GaTlTe2, freestanding sheet, ΔL/L_0 = +1.5% along the in-plane direction orthogonal to a shortest lattice vector, other dimensions clamped by PBEsol (remark: doubtful) => VBM depth below vacuum 4.79 eV
GeSb2Se2Te2, freestanding sheet by r2SCAN+rVV10 (remark: doubtful) => VBM depth below vacuum 5.92 eV